First-principles data

PET-MAD-S 1.6 (machine-learned potential) predicts that Nb₃Ta₁₀ (P1̄) has a shear modulus (Hill average) of 29.99 GPa, a Young's modulus (Hill average) of 83.45 GPa, a Poisson's ratio (Hill average) of 0.391, a longitudinal speed of sound in a polycrystal of 3.384 km/s, a transverse speed of sound in a polycrystal of 1.430 km/s and an elastic Debye temperature of 183.0 K.